Ge$_{4}$AsPS$_{4}$ [C2/m, no. 12]; HSE06 hybrid DFT; computed band gap 0.9 eV